Calculated properties

IrCoAl2, (110) film, about 8 Å thick, with Pt for the outermost Al by PBEsol => E_vac − E_F 5.59 eV
AgAu, (11-20) film, approx. thickness: 9 Å, orientation: {110} (parent cubic basis), substitution: Pd for outermost Ag by PBE => E_vac − E_F 4.78 eV
WSiGe (Pmmn), (010) surface, 4.0 Å film by LDA => E_vac − E_F 4.74 eV
TaNbC (P3m1), (11-20) surface, 7.8 Å film by r2SCAN => E_vac − E_F 3.46 eV
CuAl₂, (101) film, ≈10 Å thick, Cu → Ru substitution at the outermost Cu sites by PW91 => E_vac − E_F 4.62 eV
(100) InSb surface (Imm2), 11.2 Å thick by PBEsol => E_vac − E_F 4.20 eV [experiment: InSb (F-43m): work function 4.77 eV (300 K, photoelectric emission)]
ZnSiCS, sheet by PBE (remark: doubtful) => E_vac − E_F 3.99 eV
(112̄0) SnPb₂Se₃ surface (P3̄m1), 10.7 Å thick by RPBE => E_vac − E_F 4.08 eV
(112̄0) SiTiN₂ surface (R3̄m), 8.3 Å thick by MS2 => E_vac − E_F 4.27 eV
ScPt3, (111) film, about 9 Å thick by PBEsol => E_vac − E_F 4.95 eV
(112̄0) Ti₂CN surface (R3̄m), 4.5 Å thick by vdW-DF => E_vac − E_F 3.59 eV
(010) CoTiSi surface (Pnma), 7.3 Å thick by PBE => E_vac − E_F 4.49 eV
SnHfS₂Se₂ (Pm), sheet, number of layers: 1 by PBE+D3(BJ) (remark: doubtful) => E_vac − E_F 5.82 eV
Ti2CSi (Pmn21), (100) surface, 8.9 Å film by PW91 => E_vac − E_F 3.89 eV
MnPTe₃, beryllium replacing phosphorus in a sheet, substitution level 1/6 by r2SCAN (remark: doubtful) => E_vac − E_F 4.79 eV
(112̄0) Sn₅Ba surface (P6/mmm), 8.0 Å thick by r2SCAN => E_vac − E_F 3.67 eV
ReMoSe₄, sheet by r2SCAN => E_vac − E_F 4.42 eV
(110) B2 AlRu surface (Pm3̄m), 6.3 Å thick by revPBE => E_vac − E_F 4.60 eV
(001) WCoP surface (Pnma), 10.0 Å thick by PBEsol => E_vac − E_F 4.40 eV
AgAl5 (C2/m), (100) surface, 21.0 Å film by r2SCAN => E_vac − E_F 4.08 eV
(001) marcasite FeTe₂ surface, 7.8 Å thick by PBE (remark: doubtful) => E_vac − E_F 4.74 eV
(0001) AlCoW surface (P3₁12), 8.5 Å thick by PBE => E_vac − E_F 4.55 eV
(001) C54 TiSi₂ surface (Fddd), 6.4 Å thick by r2SCAN => E_vac − E_F 3.78 eV [experiment: TiSi2 (Fddd): work function 3.95 eV]
Ba3Al2Si2 (Immm), (100) surface, 8.5 Å film by PBE => E_vac − E_F 2.70 eV
TiSi, (010) film, ≈7 Å thick, Si → Cu substitution at the outermost Si sites by PBEsol (remark: doubtful) => E_vac − E_F 4.08 eV
(010) orthorhombic CuSe₂ surface, 18.7 Å thick by r2SCAN+rVV10 => E_vac − E_F 5.27 eV
(100) ZrGeTe surface (P4/nmm), 3.8 Å thick by r2SCAN => E_vac − E_F 4.55 eV
TaNbRu2 (P4/mmm), (110) surface, 6.5 Å film by PBE => E_vac − E_F 4.53 eV
ordered GeSe₀.₇₅S₀.₂₅, antimony replacing sulfur in a sheet, substitution level 1/4 by revPBE => E_vac − E_F 4.51 eV
(112̄0) CoPtOSe surface (R3m), 7.7 Å thick by PBE => E_vac − E_F 4.67 eV
(101̄0) NiAs-type BiNi surface, 14.5 Å thick by PBE => E_vac − E_F 4.13 eV
Bi2Te3-type In₂Te₃, sheet, number of layers: 1 by r2SCAN+D3(BJ) => E_vac − E_F 5.54 eV